mBEEF gives Zn$_{2}$Au$_{2}$LaMg (#12) a density of electronic states g(E) within roughly 0.2 eV on either side of the Fermi level of 0.549 states/eV per atom.

HSE06 hybrid DFT predicts that MnNb$_{2}$ (#139) has a density of electronic states g(E) within roughly 0.2 eV on either side of the Fermi level of 0.376 states/eV per atom and an average Fermi velocity of 6.923 10⁵ m/s.

WC predicts that CuNiRu (#44) has a density of electronic states g(E) within roughly 0.2 eV on either side of the Fermi level of 1.525 states/eV per atom and an average Fermi velocity of 2.048 10⁵ m/s.

r2SCAN meta-GGA predicts that V6RhPd (Pm-3) has a density of electronic states g(E) within roughly 0.2 eV on either side of the Fermi level of 1.130 states/eV per atom, a G$_{VRH}$ of 101.1 GPa, a Young's modulus E in the Hill approximation of 263.4 GPa, a C11 of 406.6 GPa, a C12 of 130.6 GPa and a C44 of 81.91 GPa.